Calculated properties

## Ba2TiO4 [P21/c], Sr substituting for Ba (6-fold site), 1 in 8
PBEsol+U results
calculated largest spacing between adjacent energy levels near the Fermi level: 4.132 eV
calculated gap between the highest occupied and lowest unoccupied levels: 4.132 eV

## trigonal Ni3Sr2 [No. 164]
DFT-r2SCAN results
a: 4.073 Å
c-axis length: 8.696 Å
density: 4.670 g/cm3
average nearest-neighbor distance: 2.520 Å
minimum atomic pair distance r_min: 2.374 Å

## tetragonal VTaSi2As2 [No. 99], neutral tantalum antisite on the arsenic site (Ta(As)) (next to 4 As, 4 Ta and 1 V), 24-atom cell
DFT-PBEsol results
near-Fermi-level density of states (DOS, window half-width ≈ 0.4 eV): 0.349 states/eV per atom

## rhombohedral PtRh3Ca2 [No. 166], substitutional barium on the calcium site (Ba(Ca)), 1 in 8
rev-vdW-DF2 results
remark: doubtful: it includes the strain energy of another functional's geometry
substitution energy E_sub: 1.04 eV

## tetragonal RhSrGe2Si [No. 107]
DFT-r2SCAN results
near-Fermi-level density of states (DOS, window half-width ≈ 0.4 eV): 0.351 states/eV per atom

## lizardite-1T (Mg3H4Si2O9), ultrathin sheet, 1 layer
SevenNet-l3i5+D3(BJ) (machine-learned potential) results
cleavage energy Ecl: 0.56 J/m2

## trigonal Ru2Sr3LiO9 [No. 147], substitutional calcium on the strontium site (Ca(Sr)) (site 1 of 2), 1 in 9
DFT-HSE06 results
remark: doubtful: it includes the strain energy of another functional's geometry
substitution energy E_sub: 0.41 eV

## rhombohedral TcAg2Br6 [No. 148]
r2SCAN+rVV10 results
near-Fermi-level density of states (DOS, window half-width ≈ 0.2 eV): 1.052 states/eV per atom

## monoclinic InKCs2F4 [No. 8]
DFT-HSE06 results
V/N: 25.8 Å³ per atom

## Pt2B [P63/mmc], Se substituting for B, 1 in 8
DFT-HSE06 results
near-Fermi-level density of states (DOS, window half-width ≈ 0.4 eV): 0.317 states/eV per atom

## Ta8Nb3 [C2/m]
HISS results
near-Fermi-level density of states (DOS, window half-width ≈ 0.4 eV): 1.065 states/eV per atom

## tetragonal TiCrCN [No. 99]
DFT-r2SCAN results
remark: doubtful
V/N: 9.4 Å³ per atom